First-principles data

We ran MS2 on ordered MgInI1.5Br0.5Cl in Fmmm (remark: doubtful: it includes the strain energy of another functional's geometry) and found that its E_form is -1.09 eV per atom. We ran DFT-HSE06 on B5N3P2 in Imm2 (remark: doubtful: it includes the strain energy of another functional's geometry) and found that its E_form is -0.57 eV per atom. When ordered SrSe0.5Te0.5 in P4/mmm is calculated with WC (remark: doubtful: it includes the strain energy of another functional's geometry), the E_form is -1.89 eV per atom. When InGa2Sb3 in P63mc is calculated with N12, the E_form is -0.08 eV per atom. When BaHfIrAl in F-43m is calculated with DFT-PBEsol, the E_form is 0.07 eV per atom. We ran r2SCAN+SOC on Rb2AcYTe2S2 in P2/m and found that its E_form is -1.90 eV per atom. When MgPtCuIn in F-43m is calculated with DFT-HSE06, the E_form is -0.54 eV per atom. We ran DFT-HSE06 on Cu5Ag3 in Amm2 and found that its E_form is 0.09 eV per atom.